When Ca2Cu3Si5 (space group Ibam) is calculated with r2SCAN, the maximum phonon frequency ω_max at the Gamma point (no NAC) is 409 cm⁻¹, the frequency of the lowest-lying optical mode is 83 cm⁻¹ and the in-phase vibration frequency of Ca and its periodic replicas is 188.3 cm⁻¹.
We ran r2SCAN on Ru7B3 (space group P63mc) and found that its maximum phonon frequency ω_max at the Gamma point (no NAC) is 650 cm⁻¹.